## cubic BN (F-43m), N-site C complexed with a N-site vacancy, charge -1, spin 1/2, about Cs symmetry, nucleus: B with 4 N at 1.55 to 1.56 Å, 2.52 Å from the atom with the most spin, mean of 2 alike
HSE results
remark: in a test radical the isotropic part was over 25% off the all-electron value
¹¹B Fermi contact term A_iso: 11.0 MHz
b(¹¹B) (A∥ = a + 2b): 1.25 MHz